Calculated properties

r²SCAN run on NdTl (space group Pm-3m) finished: formation energy = -0.51 eV/atom
r2SCAN+rVV10 run on Ba2P7Br (space group P2_1/m) finished: formation energy = -0.94 eV/atom
r2SCAN+U run on SrLaFeO4 (space group I4mm) finished: formation energy = -2.92 eV/atom
r2SCAN+rVV10 run on Bi2ZnF12 (space group P-1) finished: formation energy = -2.14 eV/atom